| Crystal | Symmetry | Method | Remark | Formation energy [eV atom⁻¹] |
|---|---|---|---|---|
| HfTi2Si3 | C2 | MS-PBEl | doubtful: it includes the strain energy of another functional's geometry | -0.71 |